Simulation summary

We ran DFT (PBEsol) on Zr4Ir4FeCoNi2Al4 [I-42m, no. 121] and found that its magnetic moment is 0.10 μB per atom.
When Eu2IrPt3 [R-3m] is calculated with MACE-MPA-0 (machine-learned potential), the shear modulus (Hill average) is 55.03 GPa, the Young's modulus (Hill average) is 145.4 GPa, the highest zone-centre vibration of the computed cell is 181.2 cm⁻¹, the energy of mixing from EuPt2 and EuIr2 in the Fd-3m structure is 23.70 meV/atom, the Poisson's ratio (Hill average) is 0.321 and the longitudinal speed of sound in a polycrystal is 3.683 km/s.
We ran PET-OMat-S (machine-learned potential) on a neutral H interstitial in Pt4Au5 [I4/mmm] (27-atom cell, Pt-rich) and found that its formation energy is 0.19 eV.
When Te substituting for As (site 2 of 2) in In7P3As4 [R3] (1 in 8) is calculated with PET-OMat-S (machine-learned potential), the substitution energy is -0.10 eV.
When Mg4GaSn5 [P4/mmm, no. 123] is calculated with r²SCAN+D3(BJ)-ATM, the density of states within about 0.2 eV of the Fermi level is 0.403 states/eV per atom.
We ran HSEsol on KHoS2 [R-3m] (remark: not the ground state) and found that its theoretical band gap is 3.01 eV.
We ran DFT (r2SCAN) on the (110) surface of YInBi2 [P4/mmm] (8.8 Å film) and found that its work function is 3.78 eV.
We ran hybrid DFT (HSE06) on a neutral Ni-on-Mo antisite in MoNiB2 [Pnma] (32-atom cell) and found that its density of states within about 0.4 eV of the Fermi level is 0.229 states/eV per atom.
We ran PET-OMat-S+D3(BJ) (machine-learned potential) on In7Te10 [R32] and found that its formation energy is -0.27 eV per atom.
When Si_{Ga} in In5GaSe3S3 [P3m1, no. 156] (1 in 4) is calculated with SOGGA (remark: doubtful: it includes the strain energy of another functional's geometry), the substitution energy is 1.53 eV.
We ran vdW-DF2 on a neutral In vacancy in InAl3P3Sb [R3m] (32-atom cell) (remark: doubtful: the moment doesn't fit the electron count, so bands are partly filled on this k-mesh) and found that its net spin moment of the cell is 0.878 μB and its largest spin moment on one atom is 0.493 μB.
We ran DFT (r2SCAN) on Ag3PTe2S2 [Pc] and found that its hole mass (harmonic mean over directions) is 0.735 m_e.